vdW-DF2 predicts that NbZr2TiN4 in Pmm2 (remark: doubtful: it includes the strain energy of another functional's geometry) has a ΔE_f of -1.64 eV atom⁻¹.
PET-OMat-S (machine-learned potential) predicts that NiIr3Co4 in C222 has a ΔE_f of 0.03 eV atom⁻¹.
HSE predicts that Gd2Ru3Pt in R-3m has a ΔE_f of -0.53 eV atom⁻¹.
rev-vdW-DF2 predicts that TiAu2Cd in Fm-3m (remark: doubtful: it includes the strain energy of another functional's geometry) has a ΔE_f of -0.31 eV atom⁻¹.
HSE predicts that Ba2ZnO3 in Immm has a ΔE_f of -1.99 eV atom⁻¹.
DFT-LDA predicts that BeAg2SiTe4 in I-4 (remark: doubtful: it includes the strain energy of another functional's geometry) has a ΔE_f of -0.09 eV atom⁻¹.
GGA-PBEsol gives BeAu2SnS4 in I-4 a ΔE_f of -0.32 eV atom⁻¹.
TM predicts that In3Al2N2P3 in R3m has a ΔE_f of -0.21 eV atom⁻¹.
SevenNet-0 (machine-learned potential) gives Ga6PN3Sb2 in Cm a ΔE_f of -0.03 eV atom⁻¹.
DFT-LDA gives CsZnBiBr6 in P312 a ΔE_f of -1.26 eV atom⁻¹.
HSE predicts that In2CuGa3O6 in C2/m has a ΔE_f of -1.35 eV atom⁻¹.
WC gives In3AlAs4 in P-4m2 (remark: doubtful: it includes the strain energy of another functional's geometry) a ΔE_f of -0.25 eV atom⁻¹.